Calculated properties

IrNiTa2P2 [No. 11], 4:4 superlattice
functional: MACE-MPA-0 (machine-learned potential)
VRH shear modulus G: 69.86 GPa
E_VRH: 192.8 GPa
Poisson's ratio (Voigt–Reuss–Hill average): 0.380
isotropic aggregate VP: 5.163 km s⁻¹
transverse elastic wave velocity in the polycrystal: 2.271 km s⁻¹
ΘD (elastic): 318.3 K

SnAlTi6 [No. 164], 2:2 superlattice
functional: PET-MAD-S 1.6 (machine-learned potential)
VRH shear modulus G: 40.50 GPa
E_VRH: 108.2 GPa
Poisson's ratio (Voigt–Reuss–Hill average): 0.336
isotropic aggregate VP: 5.620 km s⁻¹
transverse elastic wave velocity in the polycrystal: 2.796 km s⁻¹
ΘD (elastic): 360.9 K

MoWB2O8 [P-4], 1 + 1 superlattice
functional: SevenNet-l3i5 (machine-learned potential)
VRH shear modulus G: 10.02 GPa
E_VRH: 25.21 GPa
Poisson's ratio (Voigt–Reuss–Hill average): 0.258

ordered Hf2OsAl1.5In1.5 [No. 164], 2:2 superlattice
functional: PET-OMAD-S (machine-learned potential)
VRH shear modulus G: 69.51 GPa
E_VRH: 179.2 GPa
Poisson's ratio (Voigt–Reuss–Hill average): 0.289
isotropic aggregate VP: 4.487 km s⁻¹
transverse elastic wave velocity in the polycrystal: 2.445 km s⁻¹
ΘD (elastic): 309.3 K

NiCoPt4 [No. 129], 2:2 superlattice
functional: EAM (force field)
VRH shear modulus G: 68.34 GPa
E_VRH: 187.5 GPa
Poisson's ratio (Voigt–Reuss–Hill average): 0.372
isotropic aggregate VP: 4.270 km s⁻¹
transverse elastic wave velocity in the polycrystal: 1.928 km s⁻¹
ΘD (elastic): 271.7 K

SiGeS4 [I-4], 1 + 1 superlattice
functional: WC
VRH shear modulus G: 16.27 GPa
E_VRH: 39.63 GPa
frequency of the highest optical mode at Γ in the computed cell: 522.8 cm^-1
Poisson's ratio (Voigt–Reuss–Hill average): 0.218
isotropic aggregate VP: 4.006 km s⁻¹
transverse elastic wave velocity in the polycrystal: 2.406 km s⁻¹

AlNiCoSi2 [No. 13], 2:2 superlattice
functional: SevenNet-l3i5 (machine-learned potential)
VRH shear modulus G: 39.60 GPa
E_VRH: 108.3 GPa
Poisson's ratio (Voigt–Reuss–Hill average): 0.368
isotropic aggregate VP: 5.994 km s⁻¹
transverse elastic wave velocity in the polycrystal: 2.743 km s⁻¹
ΘD (elastic): 394.8 K

ordered MnFe2Si0.5Ge0.5 [No. 123], 1:1 superlattice
functional: PET-OMat-S (machine-learned potential)
VRH shear modulus G: 68.46 GPa
E_VRH: 180.3 GPa
C11: 214.3 GPa
C12: 144.1 GPa
C13: 141.6 GPa
C33: 197.9 GPa

Al2MgSe2S2 [No. 81], 2:2 superlattice
functional: PET-OMAD-S (machine-learned potential)
VRH shear modulus G: 19.80 GPa
E_VRH: 50.45 GPa
Poisson's ratio (Voigt–Reuss–Hill average): 0.274
isotropic aggregate VP: 4.552 km s⁻¹
transverse elastic wave velocity in the polycrystal: 2.539 km s⁻¹
ΘD (elastic): 295.1 K

PtCo3 [No. 123]
functional: EAM (force field)
VRH shear modulus G: 54.88 GPa
E_VRH: 150.0 GPa
C11: 283.4 GPa
C12: 130.0 GPa
C13: 172.8 GPa
C33: 189.7 GPa

NbSeSH [No. 160], 1:1 superlattice
functional: SevenNet-0+D3(BJ) (machine-learned potential)
VRH shear modulus G: 19.29 GPa
E_VRH: 53.01 GPa
C11: 209.7 GPa
C12: 154.1 GPa
C13: 16.10 GPa
C33: 53.08 GPa

GaYSi2 [No. 123]
functional: SevenNet-0 (machine-learned potential)
remark: doubtful: it relaxed to a cell whose proportions differ from the given one's by over 8%
VRH shear modulus G: 19.50 GPa
E_VRH: 54.60 GPa
C11: 94.62 GPa
C12: 81.02 GPa
C13: 93.38 GPa
C33: 134.1 GPa